Computed values

evGW0@r2SCAN gives O substituting for F (next to 8 F, 1 La, 1 Na and 2 Sr) in NaSrLaF6 in P3 (16.7% O) (remark: doubtful) a theoretical widest band gap in the vicinity of the Fermi level of 5.673 eV.
HSE06 gives a neutral Li interstitial in La2NiTiO6 in R-3 (30-atom cell) (remark: not the ground state) a theoretical widest band gap in the vicinity of the Fermi level of 3.403 eV, a theoretical occupied-unoccupied gap of 0.124 eV, a total magnetic moment per cell of 5 Bohr magnetons and a maximum local spin moment of 1.715 Bohr magnetons.